Simulation summary

tetragonal ScZrCu₄Al₂ (P4/mmm) | r²SCAN | DOS(E_F) 0.23 per eV per atom
orthorhombic NiPd₂As₂ (Ibam) | r²SCAN | DOS(E_F) 0.39 per eV per atom
tetragonal TiNiRhGa (I4̄m2) | r²SCAN | DOS(E_F) 0.21 per eV per atom
tetragonal Ni₈Au (I4/mmm) | r²SCAN | DOS(E_F) 1.28 per eV per atom
tetragonal Ti₄NbCo₅ (P4/mmm) | r²SCAN | DOS(E_F) 0.60 per eV per atom
orthorhombic Mg₅Ga₃ (Cmmm) | r²SCAN | DOS(E_F) 0.32 per eV per atom
Th2Fe17H3 (R-3m) | r²SCAN | DOS(E_F) 0.52 per eV per atom
monoclinic PtAu₂Sn₄ (C2/m) | r²SCAN | DOS(E_F) 0.33 per eV per atom
trigonal V₃Cr₈Al (P3m1) | r²SCAN | DOS(E_F) 0.61 per eV per atom
Ca2Au5Ga3 (P-4m2) | r²SCAN | DOS(E_F) 0.32 per eV per atom
tetragonal YbFe₄Al₈ (I4/mmm) | r²SCAN | DOS(E_F) 0.54 per eV per atom
monoclinic YAu₃Al (P2₁/m) | r²SCAN | DOS(E_F) 0.34 per eV per atom
tetragonal CaYAg₂ (P4/mmm) | r²SCAN | DOS(E_F) 0.68 per eV per atom
orthorhombic Er₂YbS₄ (Pnma) | r²SCAN | DOS(E_F) 0.35 per eV per atom
orthorhombic Hf₂IrPt (Cmcm) | r²SCAN | DOS(E_F) 0.49 per eV per atom
monoclinic Ti₂V₄Ga₃N₃ (C2/c) | r²SCAN | DOS(E_F) 0.35 per eV per atom
trigonal AcInIO₆ (P312) | r²SCAN | DOS(E_F) 0.074 per eV per atom
tetragonal MgNiRh₄In₂ (P4/mmm) | r²SCAN | DOS(E_F) 0.30 per eV per atom
tetragonal Y₂CuAg (P4/mmm) | r²SCAN | DOS(E_F) 0.56 per eV per atom
tetragonal Sc₂CrAuC (P4/mmm) | r²SCAN | DOS(E_F) 0.38 per eV per atom
GdRuCu (Imma) | r²SCAN | DOS(E_F) 0.65 per eV per atom
tetragonal CaMg₂Ag₂ (I4/mmm) | r²SCAN | DOS(E_F) 0.46 per eV per atom
orthorhombic La₁₁Rh₄In₉ (Cmmm) | r²SCAN | DOS(E_F) 0.70 per eV per atom
monoclinic Sr₄PtIn (C2/c) | r²SCAN | DOS(E_F) 0.68 per eV per atom